| Crystal | Space group | System | Theory | Remark | Result |
|---|---|---|---|---|---|
| amorphous In-Ga-Zn-O (In:Ga:Zn = 1:1:4) | - | O atom (bonded to 1 Ga and 3 Zn; 2.81 Å from the defect) at an O vacancy holding one H (charge -1; as H on metal; the missing O was bonded to 4 Zn; nearest metals Zn at 1.1 Å, Zn at 1.6 Å, Zn at 2.2 Å, Zn at 3.2 Å and Zn at 3.3 Å) | LAK on r²SCAN geometries | such values missed their lab check; a learned potential made the glass; metals trap two of the electrons, and in HSE06 such forms are almost never as stable as charge +1; includes a lasting rearrangement of the glass | C_Q (e²qQ/h) of ¹⁷O -1.82 MHz |
| cubic Al | Fm-3m | substitutional Hf on the Al site at the (111) intrinsic stacking fault | RPBE on rescaled r²SCAN geometries (VASP) | not checked against measurements; the reference site may not be converged | segregation energy at the site closest to the fault plane (negative = bound) -0.136 eV |
| Ru_4 cluster on the clean MgO(100) surface | - | before reaction with the surface | PBEsol | the same calculation in r2SCAN+rVV10 missed its lab check | energy of the heaped or upright form less the flat-lying form 0.84 eV |
| borophosphosilicate glass (Si28B6P4O75, B:P:Si = 3:2:14) | - | reaction P-O + NH3 → P-NH2 + H-O of one molecule with one P-O bond, at a representative 1.58 Å P–O bond, with the attacked P coordinated by 4 O, and the leaving O by 1 B and 1 P at 140° to that bond | r²SCAN+rVV10 | not checked against measurements; the glass is a bond-switching model; other bonds change too | reactant complex energy with respect to the isolated molecule and the empty glass -0.79 eV |